Calculated properties

hcp Ir, (11$\bar{2}$0)-plane biaxial strain: +2.4% by PET-OMat-S (machine-learned potential) → lowest ω$_{opt}$(Γ) (< 0 if imaginary) 90.87 cm-1
BeHgCd2S4 in R3m by B3LYP → lowest ω$_{opt}$(Γ) (< 0 if imaginary) 27.05 cm-1
Ba$_{2}$IrZnN in P4/mmm, no. 123, +2% axial strain in the [110] direction by PBEsol → lowest ω$_{opt}$(Γ) (< 0 if imaginary) 14.58 cm-1
BiRhI$_{6}$ in C2, no. 5, [100] axis strained by -2.25%, remaining dimensions unchanged by SevenNet-l3i5+D3(BJ) (machine-learned potential) → lowest ω$_{opt}$(Γ) (< 0 if imaginary) 30.27 cm-1
AgCuGa2Te3S in Cm, +3% biaxial strain in the (001) plane by PET-MAD-S 1.6+D3(BJ) (machine-learned potential) → lowest ω$_{opt}$(Γ) (< 0 if imaginary) 50.48 cm-1
Mg3Zn3S2Te3Se in Cm, -1% uniaxial strain along [010] by r2SCAN → lowest ω$_{opt}$(Γ) (< 0 if imaginary) 39.45 cm-1, ε$_{∞}$ (isotropic average) 5.602, orientationally averaged refractive index in the long-wavelength limit 2.367
InVO$_{4}$ in F$\bar{4}$3m, no. 216 by HSE06 → lowest ω$_{opt}$(Γ) (< 0 if imaginary) -47.30 cm-1
TeO3 in Pnnm by r2SCAN+D3(BJ) → lowest ω$_{opt}$(Γ) (< 0 if imaginary) 78.74 cm-1